crystal	space group	case	method	result
sodium tetrafluoroscandate	R$\bar{3}$m	-	GGA-PBE	G$_{VRH}$ 28.86 GPa; E$_{Hill}$ 74.73 GPa; C$_{11}$ 113.3 GPa; C$_{12}$ 60.68 GPa; C$_{13}$ 33.05 GPa
Mo1 Ti1	Pm$\bar{3}$m	-	EAM (force field)	G$_{VRH}$ 85.55 GPa; E$_{Hill}$ 221.2 GPa; C$_{11}$ 265.4 GPa; C$_{12}$ 134.1 GPa; C$_{44}$ 102.1 GPa; VRH Poisson's ratio 0.293
MgCo4O5	I-4	-	rigid-ion Morse (force field)	G$_{VRH}$ 32.38 GPa; E$_{Hill}$ 89.04 GPa; C$_{11}$ 152.4 GPa; C$_{12}$ 93.05 GPa; C$_{13}$ 110.5 GPa; C$_{33}$ 134.9 GPa
Al1 Ga1 P2	P3m1	constrained to the GaAlAs$_{2}$ lattice	GGA-PBEsol	G$_{VRH}$ 44.17 GPa; E$_{Hill}$ 102.1 GPa; C$_{11}$ 113.4 GPa; C$_{12}$ 22.43 GPa; C$_{13}$ 11.75 GPa
TiMnS4	P21/c	-	MACE-MPA-0 (machine-learned potential)	G$_{VRH}$ 30.95 GPa; E$_{Hill}$ 70.66 GPa
Au1 In2 Sb2	P$\bar{1}$	-	PET-OMAD-S (machine-learned potential)	G$_{VRH}$ 10.88 GPa; E$_{Hill}$ 30.68 GPa; VRH Poisson's ratio 0.410; aggregate compressional wave velocity V$_{P}$ 2.808 km s⁻¹; polycrystalline transverse sound velocity 1.097 km s⁻¹; Debye temperature from elastic constants 127.2 K
CsLuF4	R-3m	-	PET-MAD-S 1.6 (machine-learned potential)	G$_{VRH}$ 26.46 GPa; E$_{Hill}$ 69.03 GPa; C$_{11}$ 89.67 GPa; C$_{12}$ 48.60 GPa; C$_{13}$ 35.22 GPa; C$_{33}$ 112.0 GPa
Co1 Fe1 Ni1 Pt1	P4mm	-	EAM (force field)	G$_{VRH}$ 68.42 GPa; E$_{Hill}$ 185.5 GPa; C$_{11}$ 247.2 GPa; C$_{12}$ 202.3 GPa; C$_{13}$ 191.7 GPa; C$_{33}$ 263.3 GPa